Relaxed structures from a DFT study of Pt on Al's site in YAl3N4 (Cm)

They can include metastable forms and reference structures, such as a clean host or a free molecule. Learned potentials proposed many of the starting structures, and made any amorphous part.

A periodic cell (Al26N36PtY9, charge -1, net moment 2 μB), relaxed in DD-RSH-CAM with forces of up to 0.27 eV/Å left:
72
Lattice="0 -9.8123 0 9.1326 0 5.0285 -8.6343 -4.9061 5.0669" pbc="T T T"
N 0.12 -8.208 1.267
N 0.169 -4.906 1.306
N 0.12 -1.606 1.266
Al 1.821 -8.201 2.033
Al 1.821 -1.611 2.033
Al 1.869 -4.905 2.057
Al -1.326 -8.176 2.428
Al -1.303 -4.905 2.426
Al -1.326 -1.634 2.427
Al 4.476 -9.812 2.53
N -1.226 -9.812 3.428
N -1.183 -6.534 3.408
N 4.725 -4.906 3.405
N -1.186 -3.276 3.41
N 4.627 -8.135 3.484
N 4.627 -1.675 3.486
N 1.284 -8.202 3.869
N 1.34 -4.905 3.917
N 1.281 -1.61 3.869
N -4.614 -9.813 3.977
N -4.589 -6.537 3.995
N -4.588 -3.274 3.995
N 6.982 -9.811 4.157
Al 0.394 -9.812 4.404
Al 0.435 -6.555 4.411
Al 6.339 -4.906 4.425
Al 0.434 -3.259 4.411
Al -5.492 -11.455 4.481
Al -5.49 -8.171 4.481
Al 6.248 -8.151 4.499
Al -5.499 -4.906 4.502
Al 6.247 -1.66 4.5
Y 3.252 -4.909 5.031
Y 3.128 -11.469 5.07
Y -2.693 -9.81 5.057
Y 3.132 -8.162 5.07
Y -2.644 -6.525 5.074
Y -2.643 -3.293 5.077
N 0.301 -12.881 6.361
N -2.554 -11.459 6.395
N 3.372 -9.815 6.375
N -2.554 -8.166 6.396
N 0.303 -6.746 6.36
N 3.417 -6.527 6.382
N -2.806 -4.909 6.425
N 3.417 -3.291 6.383
N -5.818 -11.454 6.5
N 0.122 -9.813 6.505
N -5.818 -8.17 6.5
N 6.019 -8.154 6.549
N -5.853 -4.906 6.525
N 6.058 -4.907 6.495
N 6.02 -1.658 6.549
Al -0.825 -11.447 7.109
Al 5.072 -9.812 7.13
Al -0.825 -8.178 7.108
Al 5.092 -6.536 7.149
Pt -0.826 -4.912 7.111
Al 5.092 -3.277 7.149
Al -4.047 -11.458 7.503
Al 1.907 -9.813 7.503
Al -4.046 -8.166 7.504
Al 1.931 -6.548 7.472
Al 1.93 -3.266 7.473
N 2.035 -11.449 8.484
N 2.036 -8.176 8.484
N 2.036 -4.907 8.468
N -1.415 -11.457 8.999
N -1.416 -8.166 8.999
Y 0.404 -4.906 9.968
Y 0.516 -11.449 10.068
Y 0.515 -8.178 10.066

A periodic cell (Al26N36PtY9, net moment 3 μB), relaxed in DD-RSH-CAM:
72
Lattice="0 -9.8123 0 9.1326 0 5.0285 -8.6343 -4.9061 5.0669" pbc="T T T"
N 0.136 -8.201 1.303
N 0.156 -4.908 1.337
N 0.135 -1.615 1.302
Al 1.838 -8.192 2.061
Al 1.86 -4.906 2.076
Al 1.838 -1.62 2.059
Al -1.326 -8.186 2.44
Al -1.321 -4.91 2.445
Al -1.326 -1.632 2.44
Al 4.521 -9.814 2.504
N -1.221 -9.815 3.44
N -1.202 -6.545 3.431
N 4.714 -4.908 3.428
N -1.203 -3.275 3.43
N 4.666 -8.154 3.465
N 4.664 -1.661 3.465
N 1.285 -8.19 3.912
N 1.31 -4.905 3.948
N 1.283 -1.62 3.91
N -4.616 -9.812 3.983
N -4.617 -6.545 3.983
N -4.618 -3.267 3.983
N 7.069 -9.812 4.094
Al 0.395 -9.812 4.433
Al 0.42 -6.559 4.415
Al 6.327 -4.906 4.45
Al 0.419 -3.254 4.414
Al -5.506 -11.443 4.496
Al -5.506 -8.181 4.496
Al 6.27 -8.144 4.49
Al -5.504 -4.906 4.503
Al 6.27 -1.667 4.49
Y 3.232 -4.91 5.047
Y 3.169 -11.455 5.059
Y -8.621 -11.448 5.064
Y -2.697 -9.812 5.065
Y -8.621 -8.18 5.064
Y 3.172 -8.175 5.059
Y -2.69 -6.536 5.053
Y -2.69 -3.277 5.053
N 0.241 -12.909 6.443
N -2.562 -11.459 6.4
N 3.362 -9.815 6.386
N -2.562 -8.166 6.4
N 0.24 -6.714 6.445
N 3.394 -6.541 6.383
N -2.718 -4.906 6.406
N 3.394 -3.278 6.382
N -5.818 -11.45 6.524
N 0.111 -9.812 6.518
N -5.817 -8.175 6.523
N 6.024 -8.168 6.529
N -5.831 -4.906 6.536
N 6.044 -4.907 6.505
N 6.025 -1.646 6.529
Al -0.854 -11.416 7.14
Al 5.063 -9.814 7.134
Al -0.854 -8.207 7.141
Al 5.08 -6.542 7.138
Pt -0.768 -4.906 7.077
Al 5.08 -3.273 7.138
Al -4.049 -11.452 7.513
Al 1.9 -9.815 7.514
Al -4.048 -8.176 7.513
Al 1.947 -6.564 7.512
Al 1.946 -3.254 7.512
N 2.025 -11.444 8.504
N 2.025 -8.186 8.504
N 2.029 -4.909 8.477
N -1.419 -11.45 9.013
N -1.42 -8.173 9.014
Y 0.457 -4.908 10.022
